First-principles data

crystal  case  method  remark  initial-state contribution to the Ga 1s binding energy shift from the average over Ga atoms in the defect-free film [eV]  Ga 1s binding energy shift in the initial-state approximation, relative to the same atom without the defect [eV]
amorphous Ga-Zn oxide (Ga:Zn = 5:1)  Ga atom (bonded to 6 O; 3.53 Å from the defect) at an O vacancy (charge 0; the missing O was bonded to 3 Ga and 1 Zn; nearest metals Ga at 1.6 Å, Ga at 1.8 Å, Ga at 2.1 Å, Zn at 2.7 Å and Ga at 3.5 Å)  DFT (r2SCAN)  not checked against measurements; a learned potential made the glass; with the core hole its sign may differ  -0.38  -0.17